According to DFT (r2SCAN), orthorhombic cesium europium fluoride CsEu$_{2}$F$_{8}$ in No. 65 has a ΔH$_{f}$ of -3.5 eV atom⁻¹.
At the DFT (r2SCAN) level, tetragonal titanium iron arsenide TiFeAs in No. 129 shows a ΔH$_{f}$ of -0.7 eV atom⁻¹.
According to DFT (r2SCAN), monoclinic sodium silver copper chloride Na$_{3}$Ag$_{3}$CuCl$_{8}$ in No. 12 has a ΔH$_{f}$ of -1.2 eV atom⁻¹.
At the DFT (r2SCAN) level, hexagonal calcium palladium silicide CaPd$_{6}$Si$_{4}$ in No. 187 shows a ΔH$_{f}$ of -0.7 eV atom⁻¹.
At the DFT (r2SCAN) level, trigonal Zn-Al compound Zn$_{2}$Al$_{7}$ in No. 162 shows a ΔH$_{f}$ of 0.0 eV atom⁻¹.
At the DFT (r2SCAN) level, TiPd5Cu4 in P4/mmm shows a ΔH$_{f}$ of -0.3 eV atom⁻¹.
According to DFT (r2SCAN), monoclinic Y-Co-Ni compound Y$_{3}$CoNi$_{3}$ in No. 12 has a ΔH$_{f}$ of -0.3 eV atom⁻¹.
At the DFT (r2SCAN) level, orthorhombic Ag-Au-Sn compound Ag$_{4}$Au$_{3}$Sn in No. 71 shows a ΔH$_{f}$ of 0.0 eV atom⁻¹.
At the r2SCAN+U level, trigonal cesium rubidium neptunium chloride CsRbNpCl$_{6}$ in No. 163 shows a ΔH$_{f}$ of -2.2 eV atom⁻¹.
At the DFT (r2SCAN) level, hexagonal magnesium palladium telluride Mg$_{2}$Pd$_{6}$Te in No. 189 shows a ΔH$_{f}$ of -0.4 eV atom⁻¹.
According to r2SCAN+rVV10, tetragonal cesium calcium arsenide CsCaAs in No. 129 has a ΔH$_{f}$ of -1.1 eV atom⁻¹.
According to r2SCAN+U, MnSbO4 in Pnc2 has a ΔH$_{f}$ of -1.8 eV atom⁻¹.
According to DFT (r2SCAN), rhombohedral neptunium americium oxide NpAm$_{6}$O$_{12}$ in No. 148 has a ΔH$_{f}$ of -3.3 eV atom⁻¹.
According to r2SCAN+rVV10, monoclinic cesium rubidium tin selenide CsRbSnSe$_{3}$ in No. 12 has a ΔH$_{f}$ of -1.1 eV atom⁻¹.
According to r2SCAN+U, Ni2Fe3Ti(PO4)6 in R3 has a ΔH$_{f}$ of -2.2 eV atom⁻¹.
According to DFT (r2SCAN), rhombohedral Au$_{2}$BiGe in No. 160 has a ΔH$_{f}$ of 0.1 eV atom⁻¹.
According to DFT (r2SCAN), LiMgP in Pnma has a ΔH$_{f}$ of -0.9 eV atom⁻¹.
According to r2SCAN+rVV10, monoclinic cesium uranium neptunium sulfide Cs$_{3}$UNp$_{2}$S$_{6}$ in No. 12 has a ΔH$_{f}$ of -1.9 eV atom⁻¹.
At the r2SCAN+rVV10 level, triclinic C$_{12}$H$_{22}$CoN$_{4}$O$_{6}$ in No. 2 shows a ΔH$_{f}$ of -0.4 eV atom⁻¹.
At the DFT (r2SCAN) level, tetragonal yttrium platinum germanide YPt$_{7}$Ge$_{2}$ in No. 139 shows a ΔH$_{f}$ of -0.7 eV atom⁻¹.
At the r2SCAN+rVV10 level, BaGeAs2 in I-42d shows a ΔH$_{f}$ of -0.7 eV atom⁻¹.
According to DFT (r2SCAN), orthorhombic La-Rh-Cu compound LaRhCu$_{4}$ in No. 65 has a ΔH$_{f}$ of -0.3 eV atom⁻¹.
At the DFT (r2SCAN) level, Mg4MnPd15 in P4/mmm shows a ΔH$_{f}$ of -0.4 eV atom⁻¹.
At the r2SCAN+U+rVV10 level, rhombohedral sodium lithium cobalt bromide Na$_{3}$Li$_{3}$CoBr$_{8}$ in No. 166 shows a ΔH$_{f}$ of -1.5 eV atom⁻¹.